Computed values

According to B3LYP-D4/C-PCM with no outer waters, aqueous [Ba(C2H4NO2)(OH)(H2O)6] (distorted dodecahedral, singlet, ligand bound by 1 carboxyl O; ligand, in any protonation state: glycinate) has a Ba-O(carboxy) bond length of 2.784 Å, a Ba–O distance to the hydroxido ligand of 2.636 Å, a r_min(Ba–O_water) of 2.778 Å and a longest Ba–water bond distance of 2.996 Å.